Computed values

compound & space group & method & E_f [eV/atom] \\
\hline
Ta4Re3Ir & Pmmm, no. 47 & HSE06 & -0.6 \\